Computed values

rVV10 gives MoW<sub>2</sub>NbS<sub>8</sub> (P3m1, no. 156) a bulk elastic modulus of 58 GPa. r2SCAN meta-GGA predicts that Zn<sub>4</sub>Mg<sub>6</sub>Sr (P-6m2, no. 187) has a bulk elastic modulus of 45 GPa. SevenNet-l3i5 (machine-learned potential) gives VIr7 (P-6m2) a bulk elastic modulus of 313 GPa. DFT (PBEsol) predicts that AlHf<sub>7</sub>N<sub>2</sub> (Fm-3m, no. 225) has a bulk elastic modulus of 162 GPa. SevenNet-l3i5 (machine-learned potential) predicts that Cu<sub>3</sub>Pt<sub>2</sub>Ni (Pmmm, no. 47) has a bulk elastic modulus of 177 GPa. MACE-MPA-0 (machine-learned potential) predicts that WNiSb<sub>2</sub> (P6<sub>3</sub>/mmc, no. 194) has a bulk elastic modulus of 118 GPa. DFT (PBEsol) gives CuRu<sub>8</sub> (I4/mmm, no. 139) a bulk elastic modulus of 310 GPa. SevenNet-0 (machine-learned potential) predicts that Ag<sub>3</sub>Ni<sub>5</sub> (Cmmm, no. 65) has a bulk elastic modulus of 152 GPa. DFT (PBEsol) gives In<sub>2</sub>Cd<sub>2</sub>AuIr (P4/mmm, no. 123) a bulk elastic modulus of 90 GPa. MACE-MPA-0 (machine-learned potential) predicts that ScSmP<sub>2</sub> (R-3m, no. 166) has a bulk elastic modulus of 89 GPa. r2SCAN meta-GGA predicts that Au<sub>4</sub>RbFr<sub>3</sub> (Pmmm, no. 47) has a bulk elastic modulus of 14 GPa. DFT (PBEsol) predicts that Ru<sub>7</sub>MnTa<sub>4</sub>Hf<sub>4</sub> (P-43m, no. 215) has a bulk elastic modulus of 241 GPa. PET-MAD-S 1.6 (machine-learned potential) predicts that Co<sub>2</sub>Lu<sub>2</sub>LaB<sub>2</sub>O<sub>3</sub> (I4/mmm, no. 139) has a bulk elastic modulus of 139 GPa. EAM (force field) gives Pt<sub>4</sub>W (I4/m, no. 87) a bulk elastic modulus of 222 GPa. PET-OMAD-S (machine-learned potential) predicts that Cd2Hg2ZnSe5 (I-4m2) has a bulk elastic modulus of 53 GPa. PET-OMAD-S (machine-learned potential) gives Ga<sub>5</sub>Ir<sub>2</sub>Ba (Immm, no. 71) a bulk elastic modulus of 55 GPa. PET-MAD-S 1.6 (machine-learned potential) predicts that TlAlIn<sub>6</sub>La<sub>8</sub> (Fmm2, no. 42) has a bulk elastic modulus of 54 GPa. HSE06 hybrid DFT predicts that Ni3Fe (P63/mmc) has a bulk elastic modulus of 170 GPa. PET-MAD-S 1.6 (machine-learned potential) predicts that Bi<sub>2</sub>K<sub>2</sub>RbFr<sub>3</sub> (P3m1, no. 156) has a bulk elastic modulus of 10 GPa. MACE-MPA-0 (machine-learned potential) predicts that Pt<sub>4</sub>Mo (R-3m, no. 166) has a bulk elastic modulus of 252 GPa. rev-vdW-DF2 gives PtSn<sub>2</sub>Se<sub>6</sub> (P-3m1, no. 164) a bulk elastic modulus of 39 GPa. DFT (PBEsol) predicts that YAgPb (P63/mmc) has a bulk elastic modulus of 71 GPa. DFT (PBEsol) predicts that FeB<sub>2</sub> (P6/mmm, no. 191) has a bulk elastic modulus of 309 GPa. DFT (PBEsol) predicts that α-Ta<sub>5</sub>Si<sub>3</sub> has a bulk elastic modulus of 224 GPa.